Calculated properties

B2 NbRu; MACE-MPA-0 (machine-learned potential); heat of formation -0.2 eV/atom
cubic gallium phosphide; PBE; heat of formation -0.5 eV/atom; vs experiment: formation enthalpy = -102 kJ/mol (cubic)